Computed values

compound	symmetry	system	functional	remark	result
calcite-type FeBO3	-	Ni_Fe defect, 1 in every 8 substituted	PBEsol+U	doubtful: the moment doesn't fit the electron count, so bands are partly filled on this k-mesh	total magnetic moment per cell 2.82 μ_B; largest local spin magnetic moment μ_spin 4.259 μ_B
chalcostibite CuSbS2	Pnma	Mn substituting for Cu, 1 in 8	revPBE	doubtful: the moment doesn't fit the electron count, so bands are partly filled on this k-mesh	total magnetic moment per cell 4.858 μ_B; largest local spin magnetic moment μ_spin 4.115 μ_B
GaAl2N3	P3m1	C_N defect (next to 4 Al), 1 in every 12 substituted	PBEsol	doubtful: the moment doesn't fit the electron count, so bands are partly filled on this k-mesh	total magnetic moment per cell 0.765 μ_B; largest local spin magnetic moment μ_spin 0.264 μ_B
Li16Nb2N8O	R-3	neutral v_Li defect (next to 6 Li and 4 N), 27-site supercell	PBE	doubtful	total magnetic moment per cell 1 μ_B
Si2N2O	Cmc21	neutral v_Si defect, 30-site supercell	PBE	-	total magnetic moment per cell 4 μ_B; largest local spin magnetic moment μ_spin 0.606 μ_B
TiSiC2	P63mc	neutral H_i defect, 32-site supercell	PBE	doubtful	total magnetic moment per cell 0.209 μ_B; largest local spin magnetic moment μ_spin 0.053 μ_B
ordered AlP0.5As0.5	P-4m2	neutral v_P defect, 32-site supercell	LDA	doubtful: the moment doesn't fit the electron count, so bands are partly filled on this k-mesh	total magnetic moment per cell 0.531 μ_B; largest local spin magnetic moment μ_spin 0.024 μ_B
ordered Mg0.25Zn0.75O	Pm-3m	P_O defect (next to 2 Mg and 4 Zn), 1 in every 16 substituted	PBEsol	doubtful	total magnetic moment per cell 0.367 μ_B; largest local spin magnetic moment μ_spin 0.069 μ_B
SnSi3C4	R3m	B substituting for C (site 1 of 2), under -0.5% of biaxial strain in the (111) plane (on the ordered crystal's own axes), 1 in 16	PBEsol	doubtful	total magnetic moment per cell 0.000 μ_B; largest local spin magnetic moment μ_spin 0.000 μ_B
SbFeO3	R3c	neutral Fe vacancy, 30-atom cell	PBEsol	doubtful	total magnetic moment per cell 3.997 μ_B
ordered GaP0.875As0.125	F-43m	Si_P defect (site 2 of 2), 7.14% Si doping	LDA	doubtful	total magnetic moment per cell 0.178 μ_B; largest local spin magnetic moment μ_spin 0.027 μ_B
LuNbO4	P2/c	neutral v_Nb defect, 24-site supercell	r2SCAN	-	total magnetic moment per cell 5 μ_B
In3AlO6	R3	Zn substituting for Al, 1 in 4	PBE	-	total magnetic moment per cell 0.999 μ_B; largest local spin magnetic moment μ_spin 0.098 μ_B
V2CoNiSi2	P-4m2	Nb_V defect, 1 in every 8 substituted	r2SCAN	-	total magnetic moment per cell 3.942 μ_B; largest local spin magnetic moment μ_spin 0.669 μ_B
ordered In0.5Al0.25Ga0.25P0.5As0.5	Fmm2	Fe_Al defect, 1 in every 4 substituted	r²SCAN+rVV10	-	total magnetic moment per cell 5 μ_B; largest local spin magnetic moment μ_spin 3.502 μ_B
SiO2	Ima2	N_O defect (site 3 of 3), 12.5% N doping	RPBE+D3	-	total magnetic moment per cell 1 μ_B; largest local spin magnetic moment μ_spin 0.281 μ_B